harmonic transition-state theory on r²SCAN+rVV10//rev-vdW-DF2 run on reaction Ir(CH2CHCHCH2)(Cp)* + O* → Ir(CH2CHCHCH2)* + cyclo[CH(O)CHCHCHCH]* on Ir(211) (remark: the same calculation in rev-vdW-DF2 missed its lab check on barriers; the barrier may be far too high, as the path may not begin at the reactant's lowest pose; DFT didn't follow the whole path) finished: log₁₀(k1/s⁻¹), forward step, per site with θ = 1 for each adsorbed reactant, T = 200 °C = -26.1, log₁₀(k1/s⁻¹), forward step, per site with θ = 1 for each adsorbed reactant, T = 300 °C = -19.3, log₁₀(k1/s⁻¹), forward step, per site with θ = 1 for each adsorbed reactant, T = 400 °C = -14.6, log10 kb (s⁻¹ per site, unit coverages) at 300 °C = -27.3
harmonic transition-state theory on r²SCAN+rVV10//rev-vdW-DF2 run on the reaction Mo(cyclo[CCHCHCHCH])(Cp)* → Mo(Cp)* + cyclo[CCHCHCHCH]* on Mo(321) (remark: the same calculation in rev-vdW-DF2 missed its lab check on barriers) finished: log10 of the forward rate constant in s⁻¹ at 200 °C = 9.0, log10 of the forward rate constant in s⁻¹ at 300 °C = 9.7, log10 of the forward rate constant in s⁻¹ at 400 °C = 10.2, log10 kb (s⁻¹ per site, unit coverages) at 300 °C = 7.5
harmonic transition-state theory on r²SCAN+rVV10//rev-vdW-DF2 run on H-transfer step from adsorbed N(CH₃)₂ to the Rh(111) surface, N(CH₃)₂* → CH₃NCH₂* + H* (remark: the same calculation in rev-vdW-DF2 missed its lab check on barriers; the slab's lower magnetic state isn't used) finished: log10 of the forward rate constant in s⁻¹ at 200 °C = 9.1, log10 of the forward rate constant in s⁻¹ at 300 °C = 9.8, log10 of the forward rate constant in s⁻¹ at 400 °C = 10.3, log10 kb (s⁻¹ per site, unit coverages) at 300 °C = 6.1
harmonic transition-state theory on r²SCAN+rVV10//rev-vdW-DF2 run on the reaction cyclo[C(CHCH)CHCHCHCHCH]* → cyclo[C(CHC)CHCHCHCHCH]* + H* on Ru(0001) (remark: the same calculation in rev-vdW-DF2 missed its lab check on barriers) finished: log10 of the forward rate constant in s⁻¹ at 200 °C = 10.4, log10 of the forward rate constant in s⁻¹ at 300 °C = 10.9, log10 of the forward rate constant in s⁻¹ at 400 °C = 11.2, log10 kb (s⁻¹ per site, unit coverages) at 300 °C = 7.5
harmonic transition-state theory on RPBE//rev-vdW-DF2 run on CHOH(a) → CH(a) + OH(a) at the Si-terminated MoSi₂(112) surface, tetragonal polymorph (remark: the surface itself rearranges) finished: log10 of the forward rate constant in s⁻¹ at 200 °C = 5.3, log10 of the forward rate constant in s⁻¹ at 300 °C = 6.6, log10 of the forward rate constant in s⁻¹ at 400 °C = 7.5, log10 kb (s⁻¹ per site, unit coverages) at 300 °C = -10.6
harmonic transition-state theory on r²SCAN+rVV10//rev-vdW-DF2 run on reaction TiI* → Ti* + I* on Si-terminated C54-TiSi2(111) precovered with 8.8 Si per nm², periodic surface cell of 1.36 square nanometres (remark: the same calculation in rev-vdW-DF2 missed its lab check on clean surfaces' barriers; no saddle was found on the path) finished: log10 of the forward rate constant in s⁻¹ at 200 °C = 3.0, log10 of the forward rate constant in s⁻¹ at 300 °C = 4.8, log10 of the forward rate constant in s⁻¹ at 400 °C = 6.1, log10 kb (s⁻¹ per site, unit coverages) at 300 °C = 11.2
harmonic transition-state theory on rev-vdW-DF2 run on Al(CH₃)₂Cl* → Al(CH₃)₂* + Cl* on the Al-terminated RuAl(100) surface (remark: this method missed its lab check on barriers) finished: log10 of the forward rate constant in s⁻¹ at 200 °C = 7.4, log10 of the forward rate constant in s⁻¹ at 300 °C = 8.4, log10 of the forward rate constant in s⁻¹ at 400 °C = 9.1, log10 kb (s⁻¹ per site, unit coverages) at 300 °C = 11.9, log10 of the reactive uptake coefficient per gas-surface collision at T = 300 °C = 0.0
harmonic transition-state theory on rev-vdW-DF2 run on Ta(NH₃)Cl* → Ta(NH₂)Cl* + H* on the N-terminated ε-TaN(101̄1) surface (remark: this method missed its lab check on barriers) finished: log10 of the forward rate constant in s⁻¹ at 200 °C = 7.9, log10 of the forward rate constant in s⁻¹ at 300 °C = 8.6, log10 of the forward rate constant in s⁻¹ at 400 °C = 9.1, log10 kb (s⁻¹ per site, unit coverages) at 300 °C = -5.1
harmonic transition-state theory on RPBE//rev-vdW-DF2 run on the reaction CH3CH(CH3)O* → CH3C(CH3)O* + H* on Al-terminated γ-TiAl(110) finished: log10 of the forward rate constant in s⁻¹ at 200 °C = -7.3, log10 of the forward rate constant in s⁻¹ at 300 °C = -3.9, log10 of the forward rate constant in s⁻¹ at 400 °C = -1.5, log10 kb (s⁻¹ per site, unit coverages) at 300 °C = 1.1
harmonic transition-state theory on RPBE//rev-vdW-DF2 run on surface reaction MoF* + H* → Mo* + HF* on the Si-terminated Mo₃Si(110) surface (remark: the saddle is only one stage's, and another may be higher; DFT didn't follow the whole path) finished: log₁₀(k1/s⁻¹), forward step, per site with θ = 1 for each adsorbed reactant, T = 200 °C = -1.9, log₁₀(k1/s⁻¹), forward step, per site with θ = 1 for each adsorbed reactant, T = 300 °C = 0.8, log₁₀(k1/s⁻¹), forward step, per site with θ = 1 for each adsorbed reactant, T = 400 °C = 2.6, log10 kb (s⁻¹ per site, unit coverages) at 300 °C = 12.6
harmonic transition-state theory on optB88-vdW//rev-vdW-DF2 run on CH₂NH₂(ads) → CH₂NH(ads) + H(ads) on Al₃Sc(111) with mixed Al/Sc termination (remark: the same calculation in rev-vdW-DF2 missed its lab check on barriers) finished: log10 of the forward rate constant in s⁻¹ at 200 °C = 3.1, log10 of the forward rate constant in s⁻¹ at 300 °C = 4.8, log10 of the forward rate constant in s⁻¹ at 400 °C = 5.9, log10 kb (s⁻¹ per site, unit coverages) at 300 °C = -1.6
harmonic transition-state theory on rev-vdW-DF2 run on the reaction OSiO* → SiO* + O* on Co/Si-terminated CoSi(100) (remark: this method missed its lab check on barriers) finished: log10 of the forward rate constant in s⁻¹ at 200 °C = 3.6, log10 of the forward rate constant in s⁻¹ at 300 °C = 5.3, log10 of the forward rate constant in s⁻¹ at 400 °C = 6.4, log10 kb (s⁻¹ per site, unit coverages) at 300 °C = 10.0
harmonic transition-state theory on rev-vdW-DF2 run on PO* + * → O* + P* on Al-terminated θ-CuAl₂(001), with * a surface site (remark: this method missed its lab check on barriers; the surface itself rearranges) finished: log10 of the forward rate constant in s⁻¹ at 200 °C = 8.4, log10 of the forward rate constant in s⁻¹ at 300 °C = 9.2, log10 of the forward rate constant in s⁻¹ at 400 °C = 9.8, log10 kb (s⁻¹ per site, unit coverages) at 300 °C = -5.8
harmonic transition-state theory on optB88-vdW//rev-vdW-DF2 run on splitting of surface-bound NO into adsorbed nitrogen and oxygen atoms on Al-terminated Al₃Ti(110) (remark: the same calculation in rev-vdW-DF2 missed its lab check on barriers) finished: log10 of the forward rate constant in s⁻¹ at 200 °C = 12.8, log10 of the forward rate constant in s⁻¹ at 300 °C = 12.9, log10 of the forward rate constant in s⁻¹ at 400 °C = 12.9, log10 kb (s⁻¹ per site, unit coverages) at 300 °C = -18.8
harmonic transition-state theory on r²SCAN+rVV10//rev-vdW-DF2 run on CHOH* → COH* + H* on Ru/Si-terminated RuSi(110) with the CsCl structure (remark: the same calculation in rev-vdW-DF2 missed its lab check on barriers) finished: log10 of the forward rate constant in s⁻¹ at 200 °C = 7.2, log10 of the forward rate constant in s⁻¹ at 300 °C = 8.2, log10 of the forward rate constant in s⁻¹ at 400 °C = 8.8, log10 kb (s⁻¹ per site, unit coverages) at 300 °C = 8.3
harmonic transition-state theory on RPBE//rev-vdW-DF2 run on CH₃CH₂CH₃(ads) → CH₃CHCH₃(ads) + H(ads) on TiN(100) with mixed N/Ti termination (remark: the reactant is unbound in this method, so this means little) finished: log10 of the forward rate constant in s⁻¹ at 200 °C = -6.1, log10 of the forward rate constant in s⁻¹ at 300 °C = -3.0, log10 of the forward rate constant in s⁻¹ at 400 °C = -0.8
harmonic transition-state theory on RPBE//rev-vdW-DF2 run on SiCl₃CH₃* → SiCl₂CH₃* + Cl* on the Si-terminated NbSi₂(101̄2) surface (remark: the reactant is unbound in this method, so this means little) finished: log10 of the forward rate constant in s⁻¹ at 200 °C = 3.0, log10 of the forward rate constant in s⁻¹ at 300 °C = 4.6, log10 of the forward rate constant in s⁻¹ at 400 °C = 5.7
harmonic transition-state theory on optB88-vdW//rev-vdW-DF2 run on elementary step *CH₄ → *CH₃ + *H on the Ni/Si-terminated (010) facet of NiSi in the cell setting with b < a < c (remark: the same calculation in rev-vdW-DF2 missed its lab check on barriers) finished: log10 of the forward rate constant in s⁻¹ at 200 °C = -2.6, log10 of the forward rate constant in s⁻¹ at 300 °C = -0.4, log10 of the forward rate constant in s⁻¹ at 400 °C = 1.1, log10 kb (s⁻¹ per site, unit coverages) at 300 °C = -2.6, log10 of the reactive uptake coefficient per gas-surface collision at T = 300 °C = -11.6
harmonic transition-state theory on optB88-vdW//rev-vdW-DF2 run on CH₃NH* fragmentation step giving CH₃* + NH* on an Ni(111) slab (remark: the same calculation in rev-vdW-DF2 missed its lab check on barriers) finished: log10 of the forward rate constant in s⁻¹ at 200 °C = 1.1, log10 of the forward rate constant in s⁻¹ at 300 °C = 3.2, log10 of the forward rate constant in s⁻¹ at 400 °C = 4.7, log10 kb (s⁻¹ per site, unit coverages) at 300 °C = -0.7